Simulation summary

Ga4AlAs4Sb [R3m], neutral point defect Al_{Ga} (site 4 of 4), 30-atom supercell, elemental reference states | HSE06 (remark: doubtful: it includes the strain energy of another functional's geometry) | E_f -0.3 eV
Zr3Ni4Sb2As2 [Fmm2], neutral As-on-Sb antisite, 33-atom cell | DD-PBE0 | theoretical largest energy gap near the Fermi level 0.710 eV | theoretical occupied-unoccupied gap 0.710 eV
BSe [Fmm2], isolated sheet, 4 monolayers | v2-sregTM | E_vac − E_VBM 5.4 eV
Pt2NiSi4 (platinum nickel silicide) [R-3m] | rMS-RPBEl | density of states within about 0.2 eV of the Fermi energy 0.330 states/eV per atom
CsFeF4 [P4/nmm], neutral Fe vacancy, 24-atom cell | r2SCAN (remark: not the ground state) | total spin magnetic moment of the cell 14 Bohr magnetons | largest on-site spin moment 4.284 Bohr magnetons
Hf4TaSe10 (hafnium tantalum selenide) [P-3m1] | r²SCAN-L | density of states within about 0.4 eV of the Fermi energy 0.224 states/eV per atom
AgSn5Sb4 (silver tin antimonide) [I4/mmm], (100)-oriented surface, 12.0-Å-thick slab | HSE06 (remark: doubtful) | work function 4.5 eV
intermetallic V8Al(110) [I4/mmm], 18.9-Å-thick slab | r2SCAN | average nearest-neighbour interatomic distance 2.521 Å | z_max − z_min of the slab's atomic positions 16.89 Å | shortest interatomic distance 2.446 Å
InAlGa2P3Sb [Pm] | r2SCAN | mixing energy relative to InAl3P3Sb and InGa3P3Sb in the R3m structure 6.042 meV per atom
Al2B4N5As [R3], neutral B interstitial, 48-atom cell | r²SCAN+rVV10 | total spin magnetic moment of the cell 1 Bohr magnetons | largest on-site spin moment 0.140 Bohr magnetons
BaSr2La4O9 (barium strontium lanthanum oxide) [R3] | PBEsol | ΔH_f -3.2 eV/atom
intermetallic FeZn2Ga6 [P-62m] | PBEsol | V/N 15 Å3/atom